DFT results

hybrid DFT (HSE06) gives ReB3 (R-3m) (+3% biaxial strain in the (0001) plane) a calculated E_gap of 0.00 eV.